When a freestanding (211)-oriented antipolar Pbca ZrO₂ thin film with a thickness of 5 cation layers (hkl in the 10.1 × 5.3 × 5.1 Å cell setting, O → 2 F substitution at a coverage of 4 per 91 Å² on each surface) is calculated with r2SCAN+rVV10 (remark: not checked against measurements), the mean bond length of O bound to 3 cations (at the surface) is 2.14 Å, the mean Bader charge of O bound to 3 cations (at the surface) is -1.30 e, the mean bond length of O bound to 4 cations (at the surface) is 2.19 Å and the mean Bader charge of O bound to 4 cations (at the surface) is -1.34 e.

When a free-standing (111) film of 10 cation layers cut from polar orthorhombic (Pca21) Hf0.5Zr0.5O2 (polar axis c, Hf and Zr in alternate planes, with 4 H2O taken up on each face and 1 × (H⁺ taken off on the positive face and H⁺ added on the negative face) per 45 Å² cell) is calculated with r2SCAN+rVV10 (remark: not checked against measurements), the mean bond length of O bound to 3 cations (at the polarization's positive face) is 2.13 Å, the mean Bader charge of O bound to 3 cations (at the polarization's positive face) is -1.31 e, the mean bond length of O bound to 4 cations (at the polarization's positive face) is 2.20 Å, the mean Bader charge of O bound to 4 cations (at the polarization's positive face) is -1.34 e, the mean bond length of OH bound to 1 cation (at the polarization's positive face) is 2.19 Å and the mean Bader charge of OH bound to 1 cation (at the polarization's positive face) is -0.72 e.